First-principles data

Task: estimate the PBEsol result for a substitutional Cl impurity at the B site (Cl_B) in platinum boride (PtB) (R3̄m, No. 166) (substitution level 1/14).
Answer: substitutional energy 3.71 eV

Task: estimate the SOGGA result for a substitutional Cd impurity at the Mg site (Cd_Mg) (3-fold site) in intermetallic Ca₃Mg₇Zn₄ (C2/m, No. 12) (substitution level 1/21) (remark: doubtful: it includes the strain energy of another functional's geometry).
Answer: substitutional energy -0.28 eV

Q: What does AM05 give for Y substituting for Sc in ScIn3S6 (P21/m) (1 in 4) (remark: doubtful: it includes the strain energy of another functional's geometry)?
A: The substitutional energy is -0.85 eV.

Q: What does HSE06 give for Cd substituting for In in Y2IrIn (P4/mmm) (1 in 8) (remark: doubtful: it includes the strain energy of another functional's geometry)?
A: The substitutional energy is 0.33 eV.

Q: What does PBEsol give for a substitutional Al impurity at the Cd site (Al_Cd) (site 2 of 3) in Cd₃ZnSe₂Te₂ (Pm, No. 6) (substitution level 1/12)?
A: The substitutional energy is 0.69 eV.

Task: estimate the r2SCAN result for a substitutional Ga impurity at the In site (Ga_In) in intermetallic Mg₄Ag₃In (P4/mmm, No. 123) (substitution level 1/4).
Answer: substitutional energy -0.01 eV

Q: What does r2SCAN give for a substitutional Pb impurity at the Na site (Pb_Na) in rhombohedral NaNbO₃ (R3c, No. 161) (substitution level 1/8) (remark: doubtful)?
A: The substitutional energy is 2.69 eV.

Q: What does rev-vdW-DF2 give for a substitutional Lu impurity at the In site (Lu_In) in rock salt InSe (substitution level 1/16) (remark: doubtful: it includes the strain energy of another functional's geometry)?
A: The substitutional energy is -2.71 eV.

Q: What does MS1 give for a substitutional Ir impurity at the Cu site (Ir_Cu) in stannite-type Cu₂ZnGeSe₄ (substitution level 1/8) (remark: doubtful: it includes the strain energy of another functional's geometry)?
A: The substitutional energy is 2.64 eV.

Task: estimate the r2SCAN result for a substitutional N impurity at the C site (N_C) (next to 3 Ta and 3 V) in tantalum vanadium chromium carbide (TaVCrC₂) (R3m, No. 160) (substitution level 1/14).
Answer: substitutional energy -0.84 eV

Q: What does PET-OMat-S (machine-learned potential) give for a substitutional Hg impurity at the Zn site (Hg_Zn) in intermetallic VMnRuZn (F4̄3m, No. 216) (substitution level 1/8)?
A: The substitutional energy is 1.74 eV.

Q: What does SOGGA11 give for a substitutional Ta impurity at the Zr site (Ta_Zr) (next to 6 Cu and 6 P) in zirconium iron copper phosphide (Zr₃Fe₂Cu₂P₄) (P3̄m1, No. 164) (substitution level 1/9)?
A: The substitutional energy is 2.32 eV.

Task: estimate the HSE06 result for a substitutional Ta impurity at the Ti site (Ta_Ti) in intermetallic Ti₂VMo₂ (R3̄m, No. 166) (substitution level 1/14).
Answer: substitutional energy -0.01 eV

Task: estimate the PET-OMat-S (machine-learned potential) result for a substitutional Mn impurity at the Ru site (Mn_Ru) (14-fold site) in Ru₆GeSi₅ (Pmmm, No. 47) (substitution level 1/12).
Answer: substitutional energy 0.46 eV

Task: estimate the r2SCAN+SOC result for Ge substituting for As (site 1 of 2) in Ca8As5P (I-4) (1 in 10) (remark: doubtful: it includes the strain energy of another functional's geometry).
Answer: substitutional energy 1.67 eV

Q: What does SevenNet-l3i5 (machine-learned potential) give for a substitutional S impurity at the O site (S_O) in Rb₂IrO₂F₄ (C2/m, No. 12) (substitution level 1/8)?
A: The substitutional energy is 1.76 eV.

Task: estimate the PET-OMat-S (machine-learned potential) result for a substitutional Ru impurity at the Co site (Ru_Co) (next to 1 Cu, 1 In and 6 Sb) in indium copper cobalt antimonide (In₃Cu₂Co₂Sb₃) (P3m1, No. 156) (substitution level 1/6).
Answer: substitutional energy 0.05 eV

Q: What does PET-OMAD-S (machine-learned potential) give for a substitutional Au impurity at the Ir site (Au_Ir) (site 1 of 3) in lanthanum iridium nickel germanide (La₂Ir₄NiGe₃) (P4̄m2, No. 115) (substitution level 1/12)?
A: The substitutional energy is 0.73 eV.

Task: estimate the PET-MAD-S 1.6 (machine-learned potential) result for a substitutional Ga impurity at the As site (Ga_As) in Sc₄AsS₄ (I4/m, No. 87) (substitution level 1/4).
Answer: substitutional energy 2.53 eV

Q: What does PBEsol give for a substitutional Zn impurity at the In site (Zn_In) in hexagonal GdInO₃ (substitution level 1/6)?
A: The substitutional energy is 1.89 eV.

Task: estimate the LDA result for a Mn substitutional (Mn_Ti) (11-fold site) in omega-Ti (substitution level 1/36) (remark: doubtful: it includes the strain energy of another functional's geometry).
Answer: substitutional energy 0.24 eV

Q: What does rVV10 give for a substitutional P impurity at the Se site (P_Se) (site 1 of 7) in TaMo₃Se₇Te (P1, No. 1) (substitution level 1/14)?
A: The substitutional energy is 1.03 eV.

Task: estimate the PBEsol result for a substitutional W impurity at the Mo site (W_Mo) in niobium molybdenum silicide (Nb₂MoSi₂) (P4/mbm, No. 127) (substitution level 1/6).
Answer: substitutional energy 0.27 eV

Task: estimate the r2SCAN result for a substitutional Sb impurity at the Se site (Sb_Se) in silver copper indium selenide (AgCuIn₂Se₄) (I4̄2m, No. 121) (substitution level 1/16).
Answer: substitutional energy 1.47 eV